First-principles data

When S on the Br site (SBr) in RbZn$_{2}$BO$_{3}$Br$_{2}$ (R32, rhombohedral) (substitution level 1/8) is calculated with r2SCAN meta-GGA, the substitution energy E$_{sub}$ is 2.87 eV. We ran r2SCAN+D3(BJ) on Se substituting for S in Rb2Zn3S4 (Ibam) (1 in 16) and found that its substitution energy E$_{sub}$ is 0.35 eV.